PBEsol on r2SCAN geometries run on dimerized Si(100) (2×1) precovered with one H per dimer atom and loaded with an additional 0.8 HCl per nm², recoil ejection of Cl from the surface, outermost Cl atom with 1 Cl-Si bond to the surface, recoil along the outward surface normal, 1.18 nm² cell, 0 K (remark: the same calculation in r2SCAN missed its lab check on differences between elements' cohesive energies) finished: vertical dissociation energy for removing a neutral chlorine atom at fixed geometry = 4.41 eV
r2SCAN run on Si0.5Ge0.5(100)(2×1) with one H at each end of every dimer, after taking up 3.3 × 10¹⁴ HCl/cm², recoil ejection of GeH2 from the surface, recoil group: whole GeH2, direction: outward normal, Ge-Ge bonds to surface: 2, depth of group's Ge below highest atom: 3.37 Å, cell: 1.22 nm², temperature: 0 K (remark: not checked against measurements) finished: frozen-geometry removal energy E_rem of neutral GeH2 = 4.26 eV